Calculated properties

clean Cu(110) surface after uptake of 5.6 O atoms/nm², 0.72 nm² surface cell by r2SCAN+rVV10 (remark: a rebuilt layer, which a real surface needn't reach; from a provisional projection) -> initial-state average ICOHP of the back bonds to Cu left unbroken, for surface Cu that gains 1 added O neighbours -0.87 eV, final-state average ICOHP of the unbroken back bonds to Cu of surface Cu atoms having 1 added O neighbours -0.79 eV